Computed values

* orthorhombic ZrNi5B2 (Immm), (010) surface plane, 15.2-Å-thick slab: hybrid DFT (HSE06) (remark: doubtful: it includes the strain energy of another functional's geometry) surface energy σ 2.39 J m-2
* Ga2PAs (P21/m), (010) surface, 13.7 Å film: PET-OMAD-S (machine-learned potential) surface energy σ 0.75 J m-2
* rhombohedral InGaAl3Sb5 (R3m), (11-20) surface plane, 4.4-Å-thick slab: MACE-MPA-0 (machine-learned potential) surface energy σ 0.41 J m-2
* tetragonal Ni4Cu (I4/m), (110) surface plane, 7.8-Å-thick slab: PET-OMat-S (machine-learned potential) surface energy σ 2.56 J m-2
* BaLa3 (R-3m), (11-20) surface, 11.2 Å film: DFT (PBEsol) surface energy σ 0.71 J m-2
* orthorhombic Fr2Ni3Te4 (Fmmm), (110) surface plane, 8.6-Å-thick slab: HISS (remark: doubtful: it includes the strain energy of another functional's geometry) surface energy σ 0.63 J m-2
* tetragonal TiNb (P4/nmm), (101) surface plane, 11.6-Å-thick slab: DFT (PBEsol) surface energy σ 2.28 J m-2
* TaIrO4 (C2/m), (100) surface, 5.9 Å film: DFT (r2SCAN) surface energy σ 1.02 J m-2